Computed values

Crystal & Symmetry & Case & experiment & Theory & Result \\
\hline
Bi1 K1 Li2 & Pmmn & - & - & HSE06 hybrid DFT & length of lattice vector a 4.857 Å; cell length b 7.185 Å; lattice parameter c 6.662 Å; D$_{calc}$ 3.743 g/cm³; average nearest-neighbor distance 3.024 Å; mean Bi–neighbor distance (6 nearest neighbors) 2.860 Å \\
chalcopyrite copper indium telluride & - & - & band gap = 0.96 eV (approximate) & PBEsol+D3(BJ) & calculated bandgap 0.0 eV \\
Hf2VMo2 & R-3m & - & - & PET-MAD-S 1.6 (machine-learned potential) & C$_{44}$ 58.49 GPa; Hill-averaged Poisson ratio 0.346; longitudinal sound velocity v$_{l}$ (polycrystalline) 4.461 km s⁻¹; polycrystalline transverse sound velocity 2.164 km s⁻¹; Debye temperature from elastic wave velocities 279.9 K \\
C2 Ge1 Si5 & Pmm2 & +1.2% [100] uniaxial strain & - & GFN1-xTB (tight binding) & energy relative to the unstrained structure 1.400 meV atom⁻¹; applied uniaxial stress (σ > 0 for tension) 2.312 GPa \\